Crystal & Symmetry & System & Theory & Remark & Result \\
\hline
C2 Ga1 V1 & R3m, No. 160 & tungsten on the vanadium site, sublattice concentration 1/7 & PBEsol & doubtful & net spin magnetization integrated over the cell 0.165 Bohr magnetons; largest local spin magnetic moment μ$_{spin}$ 0.030 Bohr magnetons \\
In5P2As3 & R3m & (11-20) surface, 8.6 Å film & PBE & - & surface energy per unit area 0.47 J/m2 \\